{"compound": "BaLa₃Ti₄O₁₂", "space_group": "#1", "method": "r²SCAN+U", "isochoric specific heat capacity (298 K) [J g⁻¹ K⁻¹]": 0.431}
{"compound": "Hg₃BeSe₄", "space_group": "#121", "method": "HSE06 with spin–orbit coupling", "intrinsic carrier concentration n_i at T = 600 K [per cm³]": 8.7e+15, "intrinsic carrier concentration n_i at T = 900 K [per cm³]": 2e+17}